Task: estimate the PBEsol + dilute-defect thermodynamics result for monoclinic AlCu (No. 12) (Cu-rich by 0.2 at.%, β = 125°) (remark: the same calculation in r2SCAN missed its lab check on diffusion in compounds).
Answer: effective activation energy for Al vacancy-mediated diffusion along the a axis at 300 °C (formation + migration) 1.72 eV, effective activation energy for Cu vacancy-mediated diffusion along the a axis at 300 °C (formation + migration) 1.92 eV, effective activation energy for Al interstitial-mediated diffusion along the a axis at 300 °C (formation + migration) 2.26 eV and effective activation energy for Cu interstitial-mediated diffusion along the a axis at 300 °C (formation + migration) 1.90 eV